Hf₃Ta on amorphous ZrO₂
functional: r2SCAN
remark: a learned potential made the glass
work function Φ of the detached electrode: 3.55 eV
W_sep (unrelaxed): 4.70 J/m^2

Au₃W on amorphous Al₂O₃
functional: r2SCAN with HSE06 band edges
remark: a learned potential made the glass; doubtful
Schottky barrier height for holes: 3.54 eV

LaSn₃(111)/Mg₂Ge(111) interface
functional: r2SCAN+rVV10
closest atomic contact across the interface: 2.86 Å
interface dipole: 0.750 eV

Ni on amorphous ZrO₂
functional: r2SCAN with HSE06 band edges
remark: a learned potential made the glass; doubtful
Schottky barrier height for holes: 3.61 eV
lab value: Ni on ZrO2 (cubic): Schottky barrier for holes 3.76 eV (single crystal, (001) face, yttria-stabilised, about 0.5 monolayer Al at interface, XPS)

CaHI(001)/BaCu₂O₂(001) interface
functional: r2SCAN+rVV10
separation work: 0.321 J/m^2
closest atomic contact across the interface: 2.66 Å
interface dipole: -0.0633 eV

Mg3Al in Pm-3m
functional: r2SCAN
atomic volume: 21 Å³/atom

AgMg(110) on HfO2(111) (baddeleyite structure)
functional: r2SCAN+rVV10
remark: this method failed a lab check: a work of adhesion's change between two substrates
ideal work of separation (W_sep): 0.960 J/m^2
W_adh (upper limit 2 × metal surface energy): 0.965 J/m^2
θ_c: 96.6 deg

Al(100)/NiSb₂(101) interface
functional: r2SCAN+rVV10
separation work: 1.39 J/m^2
closest atomic contact across the interface: 2.48 Å
interfacial contact potential: -0.298 eV

Ni₃Sn₄(100)/Hf₂Si(101) interface, coincidence cell 2
functional: r2SCAN+rVV10
separation work: 3.17 J/m^2
closest atomic contact across the interface: 2.23 Å
interfacial contact potential: 0.900 eV

β-Al0.75Ga1.25O3/β-Al0.5Ga1.5O3 on β-Al1.5Ga0.5O3(−201)
functional: a dielectric-dependent hybrid + spin-orbit coupling
remark: this method failed a lab check: barrier for holes
band offset VBM(β-Al₀.₇₅Ga₁.₂₅O₃) − VBM(β-Al₀.₅Ga₁.₅O₃): -0.0972 eV

Ir(001)–Ga₂O₃(0001) (corundum structure) interface
functional: r2SCAN+rVV10
interfacial distance: 2.07 Å

P-3m1 MgI2(0001) on P212121 BaSiO3(001)
functional: r2SCAN+rVV10
separation work: 0.252 J/m^2
closest atomic contact across the interface: 3.31 Å
interface dipole: -0.0174 eV

TiN(100)/ZnSb(001) interface
functional: r2SCAN+rVV10
closest atomic contact across the interface: 2.06 Å
interface dipole: -1.36 eV

LuNiSb(100)/Ge(100) interface
functional: r2SCAN+rVV10
separation work: 1.79 J/m^2
closest atomic contact across the interface: 2.24 Å
interface dipole: -0.672 eV

CuCdAlTe₃ in Cm
functional: r2SCAN
atomic volume: 30 Å³/atom

ZnTe(110) with a TiRu(110) overlayer
functional: r2SCAN+rVV10 with HSE06 band edges
remark: this method failed a lab check: a barrier's change between two metals on one substrate
Schottky barrier height for electrons: 0.391 eV
Schottky barrier height for holes: 1.64 eV